r2SCAN predicts that Ba2Ag4Sn3Ge (P-4m2) has a (ρλ)_max (worst transport axis) of 31.7 ×10⁻¹⁶ Ω m².
r2SCAN gives BaAl2 (Fd-3m) a nearest-neighbour spacing d(Al–Al) of 3.01 angstrom and a closest Ba–Al contact distance of 3.53 angstrom.